- low-density amorphous InGaZnO4 (5.24 g/cm³), O atom (bonded to 1 Ga and 2 Zn; to 2 Ga and 1 Zn without the defect; 3.58 Å from the defect) at an O vacancy holding one H (charge -1; as H on metal; the missing O was bonded to 2 Ga and 1 Zn; nearest metals Ga at 1.7 Å, Ga at 1.8 Å, Zn at 3.1 Å, Zn at 3.3 Å and In at 3.4 Å): r2SCAN (remark: not checked against measurements; a learned potential made the glass; metals trap two of the electrons, and in HSE06 such forms are almost never as stable as charge +1; without the cell's charged background, about 0.2 eV higher per unit of positive charge; with the core hole its sign may differ) initial-state O 1s binding-energy shift (relative to its element's mean in the defect-free film) -0.25 eV, initial-state O 1s binding-energy shift (relative to the same atom without the defect) -0.23 eV
- CuAl2 (space group I4/mcm), interstitial H: RPBE (remark: not checked against measurements) formation energy relative to that of H's most stable site (extreme Cu-rich limit, where a native defect costs no energy) 0.00 eV, formation energy relative to that of H's most stable site (extreme Al-rich limit, where a native defect costs no energy) 0.00 eV, formation energy relative to that of H's most stable site (chemical potentials midway between their two extremes) 0.00 eV
- alpha-Al2O3 (space group R-3c), vacancy of O, charge -2: r2SCAN (remark: such values missed their lab check) initial-state O 1s binding-energy shift from the perfect crystal (one atom 3.9 Å from the defect's centre) -1.68 eV
- 2L WSe2 (parallel, AbA/AbA), compressive normal stress of 4 GPa across the layers, letters run bottom to top, capital letters denote anions: r2SCAN+rVV10 (remark: not checked against measurements) energy (enthalpy) relative to AbA BcB stacking 201.11 meV per unit cell, interlayer spacing between the facing atomic planes 3.471 Å
- vanadium on Mo's site in free-standing monolayer 2H-MoTe2: HSE06 (remark: such sites, shapes and spins missed their lab check) net spin moment (charge +1) 2 μB, distance from the V atom to its nearest neighbour, Te (charge +1) 2.68 Å, Bader charge of the V atom (charge +1) 1.07 e, net spin moment (charge 0) 1 μB, distance from the V atom to its nearest neighbour, Te (charge 0) 2.66 Å, Bader charge of the V atom (charge 0) 1.07 e
- gas-phase dissociative electron attachment e⁻ + SiPhCl2 → SiPhCl + Cl⁻: r2SCAN-D4//ωB97X-D3(BJ) (remark: not checked against measurements) thermochemical threshold energy at 0 K -0.02 eV
- α-quartz SiO2, Nb substitutional on Si (Nb_{Si}): DD-RSH-CAM (remark: less sure for a partly filled d or f shell; the host's gap may be too wide; this method missed its lab check) transition level above valence band (+1/0) 6.48 eV, transition level below conduction band (+1/0) 4.44 eV
- RuAl (space group Pm-3m), Ti substitutional on Ru (Ti_{Ru}): r2SCAN + defect scattering theory (remark: not checked against measurements; may not be converged with the cell's size) residual resistivity in the dilute limit 7.31 μΩ cm per at.%
- gas-phase reaction TaCl5 + HCOOH → Ta(HCOO)Cl4 + HCl: PBE0-D3(BJ)//ωB97X-D3(BJ) (remark: the same calculation in ωB97M-V missed its lab check on activation energies) activation enthalpy at 298 K (from separated reactants, singlet path) 4.0 kJ/mol
- dimerized Si(100) (2×1) fully covered by OH/H pairs, one per dimer, with the OH groups in line along one side of the row, surface Si atom (bonded to H and 2 Si, and to Sn of the adsorbate; 1.5 Å below the adsorbate-free surface's top heavy atom) beside reacted Sn(NMe2)4 (split into C6H19N3Sn (with H from the slab, on Si) and C2H6N (on Si)), θ = 0.85 nm⁻²: r2SCAN on r2SCAN+rVV10 geometries (remark: other products may be lower) Bader charge of Si (ground state) 0.41 e, Bader charge of Si (with the core hole, counting its charge) -0.53 e
- MoO2Br2 adsorbed on Mo(110) with a precoverage of 7.1 CH3 nm⁻², lateral cell area: 1.12 nm²: rev-vdW-DF2 (remark: this method missed its lab check on clean surfaces) adsorption energy (negative if bound) -3.08 eV
- substrate-free HfO2 film with a thickness of 8 cation layers, cut parallel to the (011) plane of the polar Pca21 crystal, polar axis c, in-plane lattice relaxed, with areas as cut, with 1 × (OH⁻ added on the positive face and H⁺ added on the negative face) per 37 Å² cell: r2SCAN+rVV10 (remark: not checked against measurements) surface energy (mean of both faces, relative to the crystal and free H2O at 0 K) 1.4 J/m², energy relative to the bulk monoclinic (P21/c) phase and free H2O at 0 K 458.5 meV per cation, energy of the crystal that it was cut from relative to the bulk monoclinic (P21/c) phase 44.8 meV per cation
- W5Si3 (space group I4/mcm), N at an interstitial site (N_{i}): r2SCAN relaxation volume (192-site supercell) 5.4 Å³, distance from the defect atom to the nearest Si atom 1.85 Å, Bader charge of the N defect atom -2.13 e
- gas-phase dissociation AlMe(NEtMe) → AlMe + NEtMe: ωB97M-V//ωB97X-D3(BJ) (remark: not checked against measurements) bond dissociation energy at 0 K 2.18 eV
- gas-phase dissociation Htriaz⁺ (rearranged) → (CH3)2CHNN + NHiPr⁺ (rearranged), parent molecule: 1,3-diisopropyltriazene: ωB97M-V//ωB97X-D3(BJ) (remark: not checked against measurements; the ion is at best metastable) dissociation energy at 0 K -0.67 eV
- AlN, C substitutional on N next to H at an interstitial site (C_{N}–H_{i}), charge +1, spin 1/2, about Cs symmetry, nucleus: Al with 3 N at 1.83 to 1.88 Å, 1 H at 1.97 Å and 1 C at 2.03 Å, 2.03 Å from the atom with the most spin, mean of 2 alike: HSE06 (remark: the isotropic part lacks core polarization) principal ²⁷Al hyperfine value (smallest in size) -9.90 MHz, principal ²⁷Al hyperfine value (middle in size) -20.3 MHz, principal ²⁷Al hyperfine value (largest in size) -20.8 MHz
- amorphous phase of In-Ga-Zn-O with 10:1:1 cation stoichiometry, O atom (bonded to 4 In; 3.92 Å from the defect) at interstitial H (charge -1; as H on metal; nearest metals In at 1.8 Å, In at 1.8 Å, In at 3.2 Å, In at 3.3 Å and In at 3.5 Å): r2SCAN (remark: not checked against measurements; a learned potential made the glass; usually not the lowest form at this charge; includes a lasting rearrangement of the glass; without the cell's charged background, about 0.2 eV higher per unit of positive charge; with the core hole its sign may differ) initial-state O 1s binding-energy shift (relative to its element's mean in the defect-free film) 0.53 eV, initial-state O 1s binding-energy shift (relative to the same atom without the defect) 0.09 eV
- trivalent silicon defect bonded to three oxygen atoms near the SiO2/Si(001) interface in model 2, 2.6 Å into the amorphous SiO2 from interface 1, total charge 0, reaction: Si-H → bare Si + H on a nearby anion: HSE06 (remark: one path at one site in one model; this method missed its lab check) forward barrier 3.62 eV
- AlHCl2* → AlHCl* + Cl* on Al/Ni-terminated NiAl(110): r2SCAN+rVV10//rev-vdW-DF2 (remark: this method puts whole depositions too far uphill) reaction energy (each species adsorbed separately) 0.39 eV
- gas-phase dissociative ionization e⁻ + ZnMeI → ZnMe + I⁺ + 2 e⁻: ωB97M-V//ωB97X-D3(BJ) (remark: not checked against measurements) thermochemical threshold energy at 0 K 13.74 eV
- the reaction SiCl3I* → SiCl3* + I* on Si-terminated C49-TiSi2(021) (axes a < c < b): rev-vdW-DF2 Si-I distance in the transition state (breaking bond) 2.78 Å, magnitude of the transition state's imaginary frequency (rigid slab) 57 cm-1, net Bader charge on the adsorbate in the transition state -0.36 e, zero-point correction to the forward barrier -0.03 eV
- solid Nb2Cl10, molecular crystal, space group C2/m, 3 formula units per primitive cell: PBE0-D4//rev-vdW-DF2 (remark: the same calculation in rev-vdW-DF2 missed its lab check on differences between like compounds; melting and decomposition are ignored) log10 of the vapor pressure in Pa (0 °C) 1.3, log10 of the vapor pressure in Pa (25 °C) 2.5, log10 of the vapor pressure in Pa (50 °C) 3.4, log10 of the vapor pressure in Pa (100 °C) 4.9, sublimation temperature at a vapor pressure of 1 Torr 290 K
- atomic Cl adsorbed on Co/Si-terminated CoSi(100) precovered with 20.5 Co per nm², 1.17 nm² cell: rev-vdW-DF2 shortest bond from adsorbate Cl to surface Co 2.22 Å
- F-covered Ru(0001) (1.0 F atoms per nm² on the terrace), etch step *RuO2F + *F → RuO2F2(g) (the Ru is an adatom, and takes F from the terrace), A = 1.01 nm² per surface cell: r2SCAN+rVV10 (remark: not checked against measurements; a higher saddle may lie on the way) activation barrier 0.42 eV, overall barrier (largest rise from any state to a later one, desorption included) 5.51 eV
- amorphous phase of In-Ga-Zn-O with 5:1:6 cation stoichiometry, O atom (bonded to 1 In and 3 Zn; 2.72 Å from the defect) at an O vacancy holding one H (charge +1; as H on metal; the missing O was bonded to 1 In and 3 Zn; nearest metals Zn at 1.8 Å, In at 2.1 Å, Zn at 2.4 Å, Zn at 2.4 Å and In at 3.6 Å): LAK on r2SCAN geometries (remark: such values missed their lab check; a learned potential made the glass; the sign means little, as η is near 1) quadrupole coupling C_Q of ¹⁷O -3.73 MHz
- Ti(OMe)4 adsorbed on bare cubic TaN(100), distorted, undissociated, 0.65 molecules/nm²: vdW-DF2 (remark: the same calculation in r2SCAN+rVV10 missed its lab check; the clean slab has a lower form in this method; the thin slab distorts; counts from the monomer, though the vapour can be largely dimers; the surface is metastable, as it has a lower form) adsorption energy (negative if bound) -3.85 eV
- dissociative electron ionisation of an isolated YHCl2 molecule giving neutral YHCl, Cl⁺ and 2 outgoing electrons: B2GP-PLYP-D3(BJ)//ωB97X-D3(BJ) (remark: not checked against measurements) thermochemical threshold energy at 0 K 18.22 eV
- reactant complex of the gas-phase reaction MoH2Cp2 + B(OH)(OSiH3)2 → MoH(OB(OSiH3)2)Cp2 + H2, singlet; second reactant: a molecular model of boron's hydroxyl; surface modeled: silica: r2SCAN-D4//ωB97X-D3(BJ) (remark: not checked against measurements) enthalpy at 298 K relative to the separated reactants -36.8 kJ/mol
- Ru2Al3 (space group I4/mmm), Os2Al3-type structure, in tension along [100], other stresses relaxed: r2SCAN distance between the Al-Al neighbours that the load stretches most (at 12.5% tensile strain) 3.460 Å, distance between the Al-Al neighbours that the load stretches most (at 13.8% tensile strain) 3.499 Å, distance between the Al-Al neighbours that the load stretches most (at 15% tensile strain) 3.537 Å
- La-doped wurtzite GaN with La on 4.17% of cation sites, zero stress, one Ga46La2N48 special quasirandom structure (SQS): r2SCAN+rVV10 effective coordination number of Ga 4.0, mean bond length of Ga 1.950 Å, effective coordination number of La 4.0, mean bond length of La 2.312 Å, effective coordination number of N 3.9, mean bond length of N 1.952 Å
- gas-phase reaction SiH3(CF3) → SiH3 + CF3: a collision-limit estimate on ωB97M-V//PBE0-D3(BJ) (remark: not checked against measurements) log10 of an upper bound on the high-pressure rate constant in s⁻¹ (200 °C) -21.5, log10 of an upper bound on the high-pressure rate constant in s⁻¹ (300 °C) -14.6, log10 of an upper bound on the high-pressure rate constant in s⁻¹ (400 °C) -9.7
- hydroxylated TiO2(001) (anatase), 4.7 terminal OH nm⁻², etch step HCl(g) → Cl (on 1 Ti) + H (on 1 O) (HCl splitting its H-Cl bond, starting over Ti and O), A = 1.28 nm² per surface cell: rev-vdW-DF2//r2SCAN+rVV10 (remark: not checked against measurements; other bonds change too) energy of the same dissociation (from the separated reactants to its lowest product found, which may be bonded otherwise than in the equation) -0.48 eV